Calculated properties

| Crystal | Case | Method | Remark | C_Q(⁷¹Ga) [MHz] |
|---|---|---|---|---|
| a-InGaZnO4 obtained at a quenching rate of 270 K ps⁻¹ | Ga atom (bonded to 4 O; 3.71 Å from the defect) at an O vacancy holding one H (charge +1; as H on metal; the missing O was bonded to 2 In and 1 Zn; nearest metals Zn at 1.9 Å, In at 2.1 Å, In at 2.3 Å, Ga at 3.2 Å and Ga at 3.3 Å) | LAK on r²SCAN geometries | such values missed their lab check; a learned potential made the glass | 19.0 |